| Formula | Case | Theory | Remark | Atoms-in-molecules (AIM) charge of the reacting Mo atom at the transition state [e] | Atoms-in-molecules (AIM) charge of the reacting C atom at the transition state [e] | Atoms-in-molecules (AIM) charge of the reacting H atom at the transition state [e] |
|---|---|---|---|---|---|---|
| bare Mo(110) surface | reaction Mo(PhEt)2 → C16H19Mo* + H* (by C-H scission; Mo(PhEt)2 = bis(ethylbenzene)molybdenum) at a full inhibitor layer of acetic acid (bound by AcOH → C2H3O* + O* + ½ H2; 3.9 per nm²), less one molecule per cell,, 1.54 nm² cell | r²SCAN+rVV10 | an unconfirmed saddle; the inhibitors move aside, over an unknown barrier | 0.51 | -0.38 | -0.20 |